DFT results

thermal ALD of Ru on Ru(0001) from Ru(EtCp)(dmpd), then HI, then H2, doses: 10 Pa for 2 s then 100 Pa for 10 s then 100 Pa for 10 s, with 5 s purges, dmpd: 2,4-dimethylpentadienyl by a mean-field microkinetic model on r²SCAN+rVV10//rev-vdW-DF2 (worse than guessing on published processes) (remark: this model missed its lab check; the model has no sink for the precursor's carbon, so any that stays limits growth; self-limited growth, with solid C favoured) → net Ru growth per cycle at 300 °C 0.48 atoms/nm², net Ru growth per cycle at 400 °C 0.69 atoms/nm²
thermal ALD growth of RuSi by successive exposure of Ru/Si-terminated CsCl-type RuSi(110) to RuH<sub>2</sub>(PF<sub>3</sub>)<sub>4</sub>, SiCl<sub>4</sub> and finally H<sub>2</sub>, doses: 10 Pa for 2 s then 100 Pa for 10 s then 100 Pa for 10 s, with 5 s purges by a mean-field microkinetic model on r²SCAN+rVV10//rev-vdW-DF2 (worse than guessing on published processes) (remark: this model missed its lab check; growth from the precursor alone may be false; no growth of RuSi, with solid RuP favoured; that may be false, as this functional puts deposition too far uphill; not yet steady) → net Ru growth per cycle at 100 °C 0.043 atoms/nm², net Si growth per cycle at 100 °C 0.032 atoms/nm²